Computed values

crystal  space group  system  method  remark  calculated band gap [eV]
La₂YAl₃O₉ (lanthanum yttrium aluminum oxide)  P4/mmm  under biaxial strain of +1.5% in the (001) plane  PBE  -  2.97
Al1 Fe1 O6 Sb2  Pmm2  -  LAK  not the ground state  1.00
Ge1 O8 Sn3  Pmmm  -  PBE0@PBE  -  2.88
bismuth(III) chloride  -  atomically thin sheet  HSE06  -  4.24